Calculated properties

diamond cubic Si in Fd-3m, Sn on Si's site next to interstitial Si, charge +2, C2v symmetry
functional: HSE06 at r2SCAN's lattice
mean separation of the defect's silicon atom from 4 neighbouring silicon atoms in a cell of 64 lattice sites sampled at one k-point: 2.477 Å